Simulation summary

At the r²SCAN level, cubic ordered ZnSe0.25S0.75 in P-43m, #215 shows a modulus of rigidity of 34 GPa and a Young modulus of 89 GPa. At the HSE06 level, defect chalcopyrite zinc thiogallate in I-4, #82 shows a computed bandgap energy of 3.49 eV. As measured, In2Te5 (phase not stated) has a formation enthalpy of -191.7 kJ/mol. According to HSE06+D3, monoclinic diindium pentatelluride (In2Te5) in C2/c, #15 has an E_form of -0.26 eV per atom. At the DD-RSH-CAM with spin-orbit coupling level, pyrochlore lanthanum hafnate in Fd-3m, #227 shows a computed lowest direct band-to-band transition energy minus band gap in DD-RSH-CAM of 0.00 eV. According to r²SCAN, the orthorhombic La3ZnSi3(1 3 0) surface in Cmcm, #63 has a workfunction of 3.18 eV. According to G₀W₀@r2SCAN, FeSi-type cobalt monosilicide has an excited-electron lifetime at 2 eV from one-shot GW of 7.6 fs, an inelastic mean free path (IMFP) of 2 eV electrons from G₀W₀ of 2.5 nm, an inelastic mean free path (IMFP) of 5 eV electrons from G₀W₀ of 2.1 nm, a hot-hole lifetime at 2 eV (G0W0) of 3.6 fs and a hot-hole inelastic mean free path λ_h at 2 eV from one-shot GW of 0.5 nm. At the r²SCAN level, CsErZnTe3 in Cmcm shows a maximum directional lattice thermal conductivity at 300 K from the Boltzmann transport equation with r2SCAN of 1.54 W/m·K and a relative increase in r²SCAN κ_lat at T = 300 K on removing phonon-isotope scattering of 0.6 %. According to r2SCAN, with independent particles, orthorhombic Tm3CS2 in Immm, #71 has an imaginary part of the film's refractive index at 365 nm of 1.05 and a thin-film refractive index (n) at λ = 365 nm of 2.39.